MnCo4Ge6 (I-42m)
functional: PBEsol
DOS within ~0.4 eV of EF: 0.425 states/eV per atom
spin polarization P close to the Fermi level: -17.46 %
Hill-averaged shear modulus GH: 75.24 GPa
Young's modulus (Voigt–Reuss–Hill average): 193.3 GPa
second-order elastic constant C11: 266.2 GPa
second-order elastic constant C12: 79.88 GPa

YP5 (P21/m), +2% uniaxial strain along [100]
functional: HSE06
unit cell dimension a: 5.043 angstrom
unit-cell edge length b: 9.340 angstrom
lattice parameter c: 5.317 angstrom
crystallographic density Dx: 3.305 g/cc
⟨dNN⟩: 2.292 angstrom
shortest P–X distance (X in the first shell): 2.154 angstrom

ZnAg2SiTe4 (I-4)
functional: vdW-DF-C09
atomic volume: 29.2 A^3/atom

NiMnCoFe3 (P4mm), +1.6% biaxial strain in the (001) plane
functional: MEAM (force field)
atomic volume: 11.8 A^3/atom